Q: What does r²SCAN+U, with Eu³⁺ and U = 5 eV give for Eu(OH)3 [Pmn21] (U: 5, valence: 3)?
A: The top of the occupied 4f states (r2SCAN+U) is -3.3 eV and the position of the lowest unoccupied 4f level (r2SCAN+U) is 2.5 eV.

Task: estimate the r²SCAN+U, with Gd³⁺ and U = 5 eV result for Ra2GdBiO6 [Fm-3m] (U: 5, valence: 3).
Answer: top of the occupied 4f states (r2SCAN+U) -4.4 eV and position of the lowest unoccupied 4f level (r2SCAN+U) 7.3 eV

Task: estimate the r²SCAN+U, with Gd³⁺ and U = 5 eV result for Cs2GdInO4 [P2_1] (U: 5, valence: 3).
Answer: top of the occupied 4f states (r2SCAN+U) -4.4 eV and position of the lowest unoccupied 4f level (r2SCAN+U) 7.4 eV

Q: What does r²SCAN+U, with Pr³⁺ and U = 5 eV give for Pr10Si6O20(CN2)N4 [P1] (U: 5, valence: 3)?
A: The top of the occupied 4f states (r2SCAN+U) is -2.6 eV and the position of the lowest unoccupied 4f level (r2SCAN+U) is 2.9 eV.

Task: estimate the r²SCAN+U, with Eu³⁺ and U = 5 eV result for EuTaO4 [I41/a] (U: 5, valence: 3).
Answer: top of the occupied 4f states (r2SCAN+U) -3.4 eV and position of the lowest unoccupied 4f level (r2SCAN+U) 2.3 eV

Task: estimate the r²SCAN+U, with Pr³⁺ and U = 5 eV result for NaPrTiO4 [Pmc2_1] (U: 5, valence: 3).
Answer: top of the occupied 4f states (r2SCAN+U) -1.1 eV and position of the lowest unoccupied 4f level (r2SCAN+U) 4.7 eV

Q: What does r²SCAN+U, with Eu³⁺ and U = 5 eV give for Sr2EuSbO6 [Fm-3m] (U: 5, valence: 3)?
A: The top of the occupied 4f states (r2SCAN+U) is -2.7 eV and the position of the lowest unoccupied 4f level (r2SCAN+U) is 3.0 eV.

Q: What does r²SCAN+U, with Eu²⁺ and U = 5 eV give for Eu2FeH6 [Fm-3m] (U: 5, valence: 2)?
A: The top of the occupied 4f states (r2SCAN+U) is -0.3 eV and the position of the lowest unoccupied 4f level (r2SCAN+U) is 10.0 eV.

Task: estimate the r²SCAN+U, with Eu³⁺ and U = 5 eV result for Ba2EuBiO6 [Fm-3m] (U: 5, valence: 3).
Answer: top of the occupied 4f states (r2SCAN+U) -2.9 eV and position of the lowest unoccupied 4f level (r2SCAN+U) 2.8 eV

Q: What does r²SCAN+U, with Gd³⁺ and U = 5 eV give for Ca4Gd3I17 [Cm] (U: 5, valence: 3)?
A: The top of the occupied 4f states (r2SCAN+U) is -7.5 eV and the position of the lowest unoccupied 4f level (r2SCAN+U) is 4.0 eV.

Q: What does r²SCAN+U, with Ce³⁺ and U = 5 eV give for CeAl3C3 [P63/mmc] (U: 5, valence: 3)?
A: The top of the occupied 4f states (r2SCAN+U) is -1.5 eV and the position of the lowest unoccupied 4f level (r2SCAN+U) is 3.9 eV.

Task: estimate the r²SCAN+U, with Eu³⁺ and U = 5 eV result for double perovskite Ba2EuSbO6 (U: 5, valence: 3).
Answer: top of the occupied 4f states (r2SCAN+U) -3.1 eV and position of the lowest unoccupied 4f level (r2SCAN+U) 2.6 eV

Q: What does r²SCAN+U, with Eu³⁺ and U = 5 eV give for Eu2O2(SO4) [C2/c] (U: 5, valence: 3)?
A: The top of the occupied 4f states (r2SCAN+U) is -3.7 eV and the position of the lowest unoccupied 4f level (r2SCAN+U) is 2.0 eV.

Q: What does r²SCAN+U, with Yb³⁺ and U = 5 eV give for YbY2O4Cl [P4/mmm] (U: 5, valence: 3)?
A: The top of the occupied 4f states (r2SCAN+U) is -3.4 eV and the position of the lowest unoccupied 4f level (r2SCAN+U) is 2.7 eV.

Q: What does r²SCAN+U, with Sm³⁺ and U = 8 eV give for Sm3CBi [Pm-3m] (U: 8, valence: 3)?
A: The top of the occupied 4f states (r2SCAN+U) is -8.0 eV and the position of the lowest unoccupied 4f level (r2SCAN+U) is 1.0 eV.

Q: What does r²SCAN+U, with Eu²⁺ and U = 5 eV give for NaEu2Cu2P3 [R-3m] (U: 5, valence: 2)?
A: The top of the occupied 4f states (r2SCAN+U) is -0.7 eV and the position of the lowest unoccupied 4f level (r2SCAN+U) is 9.0 eV.